First-principles data

TiSi2 in Fddd, Ar migration by the interstitial mechanism, at rest Ar takes a site of Si and pushes that atom out, with a the shortest axis and c the longest, in the fastest direction, along [001] | PBEsol + harmonic transition-state theory on rescaled r2SCAN geometries and vibrations (remark: not checked against measurements; the small cell strains the interstitial, raising its energy; the small cell strains the saddle, raising its energy; one saddle of the network is mostly a move of host atoms, with an assumed prefactor; an unconverged hop may be higher; a lower path may have been missed; most of the impurity would be trapped at vacancies, so a measured diffusivity would be lower) | log₁₀ D (D in m²/s) at 100 °C: -18.7 | log₁₀ D (D in m²/s) at 400 °C: -13.7 | log₁₀ D (D in m²/s) at 800 °C: -11.4 | effective activation energy of diffusivity, −kB d(ln D)/d(1/T), at 400 °C: 0.82 eV | common logarithm of the diffusion frequency factor D₀ in m²/s at 400 °C: -7.5
tungsten mononitride (WN) in Pm-3m, #221, S diffusing interstitially, resting state: S_N + kicked-out N | r2SCAN+rVV10 + harmonic transition-state theory on rescaled r2SCAN geometries and vibrations (remark: not checked against measurements; the lowest interstitial has a host atom off its site, which may take a high barrier to reach; in the undisturbed crystal it would dissolve less, bind to vacancies more strongly and perhaps move faster; one saddle of the network is mostly a move of host atoms, with an assumed prefactor; a lower path may have been missed; most of the impurity would be trapped at vacancies, so a measured diffusivity would be lower) | log₁₀ D (D in m²/s) at 100 °C: -71.1 | log₁₀ D (D in m²/s) at 400 °C: -42.6 | log₁₀ D (D in m²/s) at 800 °C: -29.3 | effective activation energy of diffusivity, −kB d(ln D)/d(1/T), at 400 °C: 4.74 eV | common logarithm of the diffusion frequency factor D₀ in m²/s at 400 °C: -7.1
AlSc in Pm-3m, #221, He diffusing interstitially | PBEsol + harmonic transition-state theory on rescaled r2SCAN geometries and vibrations (remark: not checked against measurements; most of the impurity would be trapped at vacancies, so a measured diffusivity would be lower) | log₁₀ D (D in m²/s) at 100 °C: -11.3 | log₁₀ D (D in m²/s) at 400 °C: -9.0 | log₁₀ D (D in m²/s) at 800 °C: -7.9 | effective activation energy of diffusivity, −kB d(ln D)/d(1/T), at 400 °C: 0.38 eV | common logarithm of the diffusion frequency factor D₀ in m²/s at 400 °C: -6.1
IrSi in Pnma, P migration by the interstitial mechanism, at rest P takes a site of Si and pushes that atom out, in the fastest direction, along [010] | r2SCAN + harmonic transition-state theory (remark: not checked against measurements; the lowest interstitial has a host atom off its site, which may take a high barrier to reach; in the undisturbed crystal it would dissolve less, bind to vacancies more strongly and perhaps move faster; one saddle of the network is mostly a move of host atoms, with an assumed prefactor; one hop wasn't confirmed by a DFT saddle, so a barrier may be higher; most of the impurity would be trapped at vacancies, so a measured diffusivity would be lower) | log₁₀ D (D in m²/s) at 100 °C: -24.6 | log₁₀ D (D in m²/s) at 400 °C: -16.8 | log₁₀ D (D in m²/s) at 800 °C: -13.2 | effective activation energy of diffusivity, −kB d(ln D)/d(1/T), at 400 °C: 1.28 eV | common logarithm of the diffusion frequency factor D₀ in m²/s at 400 °C: -7.2
palladium (Pd) in Fm-3m, #225, F diffusing interstitially | RPBE + harmonic transition-state theory on rescaled r2SCAN geometries and vibrations (remark: not checked against measurements; run without spin, though r2SCAN would give the crystal moments; most of the impurity would be trapped at vacancies, so a measured diffusivity would be lower) | log₁₀ D (D in m²/s) at 100 °C: -9.0 | log₁₀ D (D in m²/s) at 400 °C: -7.7 | log₁₀ D (D in m²/s) at 800 °C: -7.1 | effective activation energy of diffusivity, −kB d(ln D)/d(1/T), at 400 °C: 0.22 eV | common logarithm of the diffusion frequency factor D₀ in m²/s at 400 °C: -6.1
gold (Au) in Fm-3m, #225, C diffusing interstitially | r2SCAN+rVV10 + harmonic transition-state theory on rescaled r2SCAN geometries and vibrations (remark: the same calculation in r2SCAN missed its lab check on diffusivities) | log₁₀ D (D in m²/s) at 100 °C: -13.7 | log₁₀ D (D in m²/s) at 400 °C: -10.4 | log₁₀ D (D in m²/s) at 800 °C: -8.8 | effective activation energy of diffusivity, −kB d(ln D)/d(1/T), at 400 °C: 0.56 eV | common logarithm of the diffusion frequency factor D₀ in m²/s at 400 °C: -6.2
hafnium (Hf) in P63/mmc, #194, F diffusing interstitially, direction of maximum diffusivity, only weakly anisotropic | PBEsol + harmonic transition-state theory on rescaled r2SCAN geometries and vibrations (remark: not checked against measurements) | log₁₀ D (D in m²/s) at 100 °C: -25.4 | log₁₀ D (D in m²/s) at 400 °C: -16.9 | log₁₀ D (D in m²/s) at 800 °C: -13.0 | effective activation energy of diffusivity, −kB d(ln D)/d(1/T), at 400 °C: 1.40 eV | common logarithm of the diffusion frequency factor D₀ in m²/s at 400 °C: -6.5
Ta2N in P-31m, P migration by the interstitial mechanism, at rest P takes a site of N and pushes that atom out, in the fastest direction, within the (001) plane | r2SCAN + harmonic transition-state theory (remark: not checked against measurements; the lowest interstitial has a host atom off its site, which may take a high barrier to reach; in the undisturbed crystal it would dissolve less, bind to vacancies more strongly and perhaps move faster; one saddle of the network is mostly a move of host atoms, with an assumed prefactor; reaching this path from the most stable site may cost more) | log₁₀ D (D in m²/s) at 100 °C: -42.1 | log₁₀ D (D in m²/s) at 400 °C: -26.3 | log₁₀ D (D in m²/s) at 800 °C: -19.0 | effective activation energy of diffusivity, −kB d(ln D)/d(1/T), at 400 °C: 2.62 eV | common logarithm of the diffusion frequency factor D₀ in m²/s at 400 °C: -6.7
molybdenum disilicide (MoSi2) in I4/mmm, #139, Cl diffusing interstitially, kick-out path with Cl replacing Si, parallel to [001], the direction of lowest diffusivity | r2SCAN+rVV10 + harmonic transition-state theory on rescaled r2SCAN geometries and vibrations (remark: not checked against measurements; one saddle of the network is mostly a move of host atoms, with an assumed prefactor; most of the impurity would be trapped at vacancies, so a measured diffusivity would be lower) | log₁₀ D (D in m²/s) at 100 °C: -26.9 | log₁₀ D (D in m²/s) at 400 °C: -17.3 | log₁₀ D (D in m²/s) at 800 °C: -13.0 | effective activation energy of diffusivity, −kB d(ln D)/d(1/T), at 400 °C: 1.57 eV | common logarithm of the diffusion frequency factor D₀ in m²/s at 400 °C: -5.6
nickel monosilicide (NiSi) in Pnma, #62, O diffusing interstitially, fastest direction: [010] | r2SCAN + harmonic transition-state theory (remark: not checked against measurements) | log₁₀ D (D in m²/s) at 100 °C: -13.5 | log₁₀ D (D in m²/s) at 400 °C: -10.5 | log₁₀ D (D in m²/s) at 800 °C: -9.2 | effective activation energy of diffusivity, −kB d(ln D)/d(1/T), at 400 °C: 0.49 eV | common logarithm of the diffusion frequency factor D₀ in m²/s at 400 °C: -6.8
tantalum disilicide (TaSi2) in P6222, #180, N diffusing interstitially, slowest axis ∥ [001] | PBEsol + harmonic transition-state theory on rescaled r2SCAN geometries and vibrations (remark: not checked against measurements; a lower path may have been missed) | log₁₀ D (D in m²/s) at 100 °C: -20.0 | log₁₀ D (D in m²/s) at 400 °C: -13.7 | log₁₀ D (D in m²/s) at 800 °C: -10.8 | effective activation energy of diffusivity, −kB d(ln D)/d(1/T), at 400 °C: 1.05 eV | common logarithm of the diffusion frequency factor D₀ in m²/s at 400 °C: -5.9
tantalum (Ta) in P42/mnm, #136, B diffusing interstitially, slowest axis ∥ [001] | RPBE + harmonic transition-state theory on rescaled r2SCAN geometries and vibrations (remark: the same calculation in r2SCAN missed its lab check on diffusivities) | log₁₀ D (D in m²/s) at 100 °C: -19.7 | log₁₀ D (D in m²/s) at 400 °C: -13.7 | log₁₀ D (D in m²/s) at 800 °C: -10.9 | effective activation energy of diffusivity, −kB d(ln D)/d(1/T), at 400 °C: 1.00 eV | common logarithm of the diffusion frequency factor D₀ in m²/s at 400 °C: -6.2
added argon atom in amorphous Ti35Al15N50, averaged over cells, tunneling neglected | PBEsol + harmonic transition-state theory on rescaled r2SCAN geometries and vibrations (remark: not checked against measurements; a site's energy may be too low, if the glass itself settled; a cell of the glass isn't fully settled; the settled glass's own saddles weren't calculated, which makes the barrier unsure; a most stable site has a host atom moved to another place, and a lower one may have been missed; an unconverged hop may be higher; the glass itself settled at a site, which makes this unsure; mostly host atoms move at a saddle, so the prefactor is poor; for H in metallic glasses such barriers are mostly above the measured ones; a learned potential made the glass; may be off by several orders of magnitude) | log10 diffusivity (m²/s, 25 °C): -89.4 | log10 diffusivity (m²/s, 100 °C): -72.9 | log10 diffusivity (m²/s, 400 °C): -43.5
an extra C atom in amorphous Ta4N, mean over cells, no tunneling | RPBE + harmonic transition-state theory on rescaled r2SCAN geometries and vibrations (remark: not checked against measurements; a cell of the glass isn't fully settled; the settled glass's own saddles weren't calculated, which makes the barrier unsure; a most stable site has a host atom moved to another place, and a lower one may have been missed; the glass itself settled at a site, which makes this unsure; for H in metallic glasses such barriers are mostly above the measured ones; a learned potential made the glass; may be off by several orders of magnitude) | log10 diffusivity (m²/s, 25 °C): -45.4 | log10 diffusivity (m²/s, 100 °C): -37.6 | log10 diffusivity (m²/s, 400 °C): -23.7
tantalum nitride (TaN) in P-6m2, #187, Ar diffusing interstitially, resting configuration: Ar substituting for N, displaced N atom pushed off its site, minimum-diffusivity direction within the (001) plane | RPBE + harmonic transition-state theory on rescaled r2SCAN geometries and vibrations (remark: not checked against measurements; the small cell strains the interstitial, raising its energy; a lower, broken-up form of the interstitial isn't counted; the small cell strains the saddle, raising its energy; a lower path may have been missed; most of the impurity would be trapped at vacancies, so a measured diffusivity would be lower; reaching this path from the most stable site may cost more) | log₁₀ D (D in m²/s) at 100 °C: -44.4 | log₁₀ D (D in m²/s) at 400 °C: -27.6 | log₁₀ D (D in m²/s) at 800 °C: -19.9 | effective activation energy of diffusivity, −kB d(ln D)/d(1/T), at 400 °C: 2.78 eV | common logarithm of the diffusion frequency factor D₀ in m²/s at 400 °C: -6.8
HfB2 in P6/mmm, Cl migration by the interstitial mechanism, in the slowest direction, within the (001) plane | RPBE + harmonic transition-state theory on rescaled r2SCAN geometries and vibrations (remark: not checked against measurements; most of the impurity would be trapped at vacancies, so a measured diffusivity would be lower) | log₁₀ D (D in m²/s) at 100 °C: -21.1 | log₁₀ D (D in m²/s) at 400 °C: -14.8 | log₁₀ D (D in m²/s) at 800 °C: -11.9 | effective activation energy of diffusivity, −kB d(ln D)/d(1/T), at 400 °C: 1.04 eV | common logarithm of the diffusion frequency factor D₀ in m²/s at 400 °C: -7.0
zirconium diboride (ZrB2) in P6/mmm, #191, F diffusing interstitially, slowest axis ∥ [001] | r2SCAN + harmonic transition-state theory (remark: not checked against measurements; most of the impurity would be trapped at vacancies, so a measured diffusivity would be lower) | log₁₀ D (D in m²/s) at 100 °C: -26.1 | log₁₀ D (D in m²/s) at 400 °C: -16.8 | log₁₀ D (D in m²/s) at 800 °C: -12.6 | effective activation energy of diffusivity, −kB d(ln D)/d(1/T), at 400 °C: 1.54 eV | common logarithm of the diffusion frequency factor D₀ in m²/s at 400 °C: -5.3
tungsten carbide (WC) in P-6m2, #187, He diffusing interstitially, fastest direction: [001] | RPBE + harmonic transition-state theory on rescaled r2SCAN geometries and vibrations (remark: not checked against measurements) | log₁₀ D (D in m²/s) at 100 °C: -18.2 | log₁₀ D (D in m²/s) at 400 °C: -12.9 | log₁₀ D (D in m²/s) at 800 °C: -10.4 | effective activation energy of diffusivity, −kB d(ln D)/d(1/T), at 400 °C: 0.88 eV | common logarithm of the diffusion frequency factor D₀ in m²/s at 400 °C: -6.3
added chlorine atom in amorphous Ta4N5, averaged over cells, tunneling neglected | RPBE + harmonic transition-state theory on rescaled r2SCAN geometries and vibrations (remark: not checked against measurements; a most stable site has a host atom moved to another place, and a lower one may have been missed; an unconverged hop may be higher; leaves out a cell with no converged saddle; for H in metallic glasses such barriers are mostly above the measured ones; a learned potential made the glass; may be off by several orders of magnitude) | log10 diffusivity (m²/s, 25 °C): -69.9 | log10 diffusivity (m²/s, 100 °C): -57.2 | log10 diffusivity (m²/s, 400 °C): -34.8